Calculated properties

PBE predicts that the (11-20) surface of trigonal PtSeTe (#156) (5.9 Å film) has a work function of 5.16 eV.
HSE06@PBE gives the (10-10) surface of hexagonal MgZnSe2 (#186) (7.2 Å film) a computed smallest direct gap of 2.795 eV.
HSE06@PBE predicts that trigonal Zn2SSe (#156) has a computed smallest direct gap of 2.412 eV.
PBEsol gives a neutral Ga interstitial (Ga_i) in monoclinic GaAl3O6 (#6) (30-atom cell) (remark: doubtful: the moment doesn't fit the electron count, so bands are partly filled on this k-mesh) a net spin moment of the cell of 0.864 μB and a largest spin moment on one atom of 0.202 μB.
WC predicts that the (100) surface of orthorhombic Ba2CdAs2 (#36) (6.8 Å film) has an ionization energy of 3.40 eV.
PBEsol gives the (111) surface of cubic Na2PtH6 (#225) (12.5 Å film) an ionization energy of 5.74 eV.
PBEsol gives the (010) surface of orthorhombic Si3CSn2 (#44) (11.8 Å film) (remark: doubtful) a density of states within about 0.2 eV of the Fermi level of 0.232 states/eV per atom.
PBE gives rhombohedral GaLuIn2O6 (#146) (remark: doubtful: it includes the strain energy of another functional's geometry) an energy of mixing from GaIn3O6 and GaLu3O6 in the R3 structure of 7.911 meV/atom.